* amorphous In-Zn oxide (In:Zn = 5:1), O atom (bonded to 3 In and 1 Zn; 3.11 Å from the defect) at an O vacancy (charge +2; the missing O was bonded to 4 In; nearest metals In at 2.1 Å, In at 2.2 Å, In at 2.4 Å, In at 2.8 Å and In at 3.6 Å): LAK on r2SCAN geometries (remark: such values missed their lab check; a learned potential made the glass) ¹⁷O NMR quadrupolar coupling parameter C_Q 4.26 MHz
* low-density a-InGaZnO4 model with ρ = 5.24 g·cm⁻³, O atom (bonded to 1 In and 2 Ga; 2.76 Å from the defect) at an O vacancy holding one H (charge -1; as H on metal; the missing O was bonded to 1 Ga and 2 Zn; nearest metals Zn at 1.3 Å, Zn at 1.6 Å, Ga at 1.7 Å, In at 3.1 Å and Zn at 3.5 Å): r2SCAN meta-GGA (remark: such values missed their lab check; a learned potential made the glass; metals trap two of the electrons, and in HSE06 such forms are almost never as stable as charge +1) ¹⁷O NMR quadrupolar coupling parameter C_Q 5.81 MHz, quadrupolar asymmetry parameter ηQ 0.71